Calculations on tetragonal beryllium telluride in P42/mnm (at 1 GPa) with DFT-PBEsol yield a mean atomic volume of 23 Å³ per atom. With r²SCAN+D3(BJ)-ATM+SOC, we obtain for tetragonal Zn2PdZr3 in P4mm a calculated band-gap energy of 0.0 eV. With DFT-PBEsol, we obtain for orthorhombic ordered In0.75Al0.25P0.75As0.25 in Pmm2 a mean atomic volume of 25 Å³ per atom. Calculations on trigonal Pt2Ru in P-3m1 with DFT-r2SCAN yield a density ρ of 18.45 g/cm3, a nearest-neighbor distance averaged over all atoms of 2.700 angstrom, a lattice parameter a of 2.752 angstrom, a unit-cell parameter c of 6.740 angstrom and an average of the 12 shortest interatomic distances from the Ru site of 2.726 angstrom. With HSE12, we obtain for rhombohedral SnBi2CaO6 in R3 an electron effective mass of 0.77 m0. Calculations on triclinic MoZrS2SeTe in P1 with HSE06+D3(BJ) yield a calculated band-gap energy of 0.0 eV. With LDA (VWN), we obtain for tetragonal Fe3N2 in I4/mmm (remark: not the ground state) a net magnetization of 0.0 μ_B/atom. With DFT-PBEsol, we obtain for trigonal BiAlO4 in P3121 (remark: doubtful) a direction-averaged optical dielectric constant of 4.276 and a n_avg (long-wavelength limit, mean over directions) of 2.068.